Crystal	Space group	System	Functional	Result
Ga₂InAl₅Sb₂As₆	Pm	-	r2SCAN+rVV10	orientationally averaged effective hole mass (harmonic average) 0.297 m_e
ZrSn3S4Se4	P3m1	+1.2% biaxial strain in the (0001) plane	LAK	orientationally averaged effective hole mass (harmonic average) 0.330 m_e
AlBN₂	P3m1	+3% equibiaxial strain in (0001)	r2SCAN	orientationally averaged effective hole mass (harmonic average) 0.791 m_e; ΔE vs. the undeformed cell 26.70 meV per atom; ⟨σ∥⟩ (tension positive) 16.49 GPa
AlGa₂InS₆	R3	-	LDA	orientationally averaged effective hole mass (harmonic average) 0.602 m_e